DFT results

Calculations on chalcopyrite CuGaSe₂ with PW91 yield a theoretical minimum direct band gap of 0.293 eV. Measurements on it find a band gap of 1.63 eV (chalcopyrite, 298 K).

Calculations on the (100) face of tetragonal BeZnSnGeP₄ (I4̄) (13.5 Å thick layer) with DFT-HSE06 yield a theoretical minimum direct band gap of 0.667 eV.

Calculations on a sheet of brucite MgH2O2 (P-3m1) (2 layers) with PBE+D3 yield a theoretical minimum direct band gap of 4.145 eV.

Calculations on monoclinic SnPtS₄ (P2/m) with HSE06@PBE yield a theoretical minimum direct band gap of 1.685 eV.

With DFT-HSE06, we obtain for rhombohedral Al₄C₃ a theoretical minimum direct band gap of 2.934 eV.

With vdW-DF-cx, we obtain for the (100) surface of NaZnAs (P4/nmm) (4.1 Å film) a theoretical minimum direct band gap of 0.692 eV.

With DFT-HSE06, we obtain for monoclinic In₂GaAlP₄ (Cm) a theoretical minimum direct band gap of 2.084 eV.

With HSE06@PBE, we obtain for the (010) face of orthorhombic Cd₂HgSTe₂ (Imm2) (6.7 Å thick layer) a theoretical minimum direct band gap of 1.467 eV.

With PBE+D3(BJ), we obtain for the (112̄0) face of rhombohedral ZnSiN₂ (R3m) (9.3 Å thick layer) a theoretical minimum direct band gap of 1.150 eV.

With PBE0@PBE, we obtain for the (010) face of sinoite (Si₂N₂O) (11.0 Å thick layer) a theoretical minimum direct band gap of 5.489 eV.

With PBE+D3(BJ), we obtain for MgIn2Se4 (R-3m) a theoretical minimum direct band gap of 0.419 eV.

With HSE06@PBE, we obtain for the (010) face of monoclinic MgCdZn₂O₄ (Cm) (5.1 Å thick layer) a theoretical minimum direct band gap of 3.030 eV.